DFT results

Ca2MgZn3Al4 (P-4m2) by r2SCAN -> Mg quadrupolar coupling magnitude 4.68 MHz, highest nuclear quadrupole resonance frequency of magnesium 1.40 MHz
LaScIn6 (P4/mmm, #123) by r2SCAN -> Sc quadrupolar coupling magnitude 6.05 MHz, highest nuclear quadrupole resonance frequency of scandium 1.30 MHz
Na2CaPbF8 (Pmmm) by r2SCAN -> Ca quadrupolar coupling magnitude 3.55 MHz, highest nuclear quadrupole resonance frequency of calcium 0.730 MHz, electric field gradient (EFG) Vzz at lead nuclei 17.9 ×10²¹ V/m², electric field gradient asymmetry η at the lead nucleus 0.87
ScIr2Al (P4/mmm, #123) by r2SCAN -> Al quadrupolar coupling magnitude 3.30 MHz, highest nuclear quadrupole resonance frequency of aluminum 0.991 MHz
Sc2GaC (P63/mmc, #194) by r2SCAN -> Ga quadrupolar coupling magnitude 83.9 MHz, highest nuclear quadrupole resonance frequency of gallium 41.9 MHz, electric field gradient (EFG) Vzz at carbon nuclei 0.51 ×10²¹ V/m², electric field gradient asymmetry η at the carbon nucleus 0.00
CaLa2ScSe4 (P2/m, #10) by r²SCAN+rVV10 -> Sc quadrupolar coupling magnitude 1.22 MHz, highest nuclear quadrupole resonance frequency of scandium 0.256 MHz
LaPd5Al2 (Immm) by r2SCAN -> Al quadrupolar coupling magnitude 5.39 MHz, highest nuclear quadrupole resonance frequency of aluminum 1.52 MHz
CHF2KO4S2 (P21/c) by r²SCAN+rVV10 -> H quadrupolar coupling magnitude 0.194 MHz, highest nuclear quadrupole resonance frequency of hydrogen 0.154 MHz, electric field gradient (EFG) Vzz at carbon nuclei -4.54 ×10²¹ V/m², electric field gradient asymmetry η at the carbon nucleus 0.66